According to DFT (r2SCAN), Zr2Ir in I4/mmm has a lowest ω_opt(Γ) (< 0 if imaginary) of 119.9 1/cm, a phonon-limited basal-plane resistivity at 300 K of 34.50 uOhm cm, a c-axis ρe-ph at 300 K of 35.27 uOhm cm and a 300 K electron mean free path of 4.823 nm.
According to GAM, Ni3ZnAl2 in P4/mmm has a lowest ω_opt(Γ) (< 0 if imaginary) of 149.7 1/cm.